First-principles data

Q: What does r2SCAN, against HSE06's band edges give for aluminum incorporated on the silicon sublattice in ZnBeSnSiN₄ [Pc, monoclinic]?
A: The acceptor CTL w.r.t. VBM is 0.68 eV and the depth of the deepest CTL from the closest band edge is 0.68 eV.

Q: What does r2SCAN+rVV10 give for Nb₃TeS₃ [P6₃/m, hexagonal]?
A: The bulk modulus is 73 GPa.

Q: What does HSE06 hybrid DFT give for KBa₅Po(BO₃)₃ [I4/mcm, tetragonal]?
A: The atomic volume is 19 Å3/atom.

Task: estimate the r2SCAN meta-GGA result for ZnZr₈N₄ (310) [I4/m, tetragonal].
Answer: surface energy 1.8 J m⁻²

Q: What does r2SCAN meta-GGA give for TiTa₂W₃Re₄ (101̄7) [R3̄m, rhombohedral]?
A: The surface energy is 3.6 J m⁻².

Task: estimate the r2SCAN meta-GGA result for Co₃₉Ni₄₀ [I4/m, tetragonal].
Answer: atomic volume 11 Å3/atom

Task: estimate the band alignment (HSE06, as a correction to r2SCAN) result for the (010) surface of PbPr6O4(PO4)4 [P-1] (against: InP) (remark: about 1.6 eV less on a face of like energy; a learned potential puts a cut that couldn't be used 0.09 J/m² lower; 4f levels left out).
Answer: HSE06 valence band offset (hole barrier) from InP 2.89 eV

Task: estimate the r2SCAN meta-GGA result for Pt₃Ge (211) [I4/mcm, tetragonal].
Answer: surface energy 1.5 J m⁻²